chalcopyrite magnesium silicon nitride [I-42d], +1.5% [110] uniaxial strain by GAM -> energy relative to the unstrained cell 1.500 meV/atom, uniaxial stress, positive in tension 3.097 GPa
SnGeAs₂ [I-42d] by PBEsol -> density of states within about 0.2 eV of the Fermi level 0.305 states/eV per atom
B₂PSb [R3m], ε_biax = +4.5% in the (0001) plane by PET-OMat-S (machine-learned potential) -> volume 16.2 Å³/atom
CuGaSe2 [P3m1] by HSE06 (remark: without LO-TO splitting) -> top optical phonon 296 cm-1; vs experiment: CuGaSe2 (chalcopyrite, I-42d): highest zone-centre phonon = 273 cm⁻¹ (single crystal, E mode, Raman)